DFT results

| Crystal | Space group | Case | Theory | Remark | Hf-177 isotropic HFCC [MHz] | ¹⁷⁷Hf anisotropic hyperfine parameter b (A∥ = a + 2b) [MHz] |
|---|---|---|---|---|---|---|
| monoclinic HfO2 | P21/c | Si on Hf's site next to Zr on Hf's site, charge -1, spin 1/2, about C1 symmetry, nucleus: Hf with 7 O at 2.03 to 2.24 Å, 3.46 Å from the atom with the most spin | r2SCAN on HSE06 geometries | the isotropic part lacks core polarization | 14.8 | 0.84 |